DFT results

[DFT (PBE)] YPdIn [#216]: lowest zone-center optical phonon frequency (negative if imaginary) = 108.1 cm-1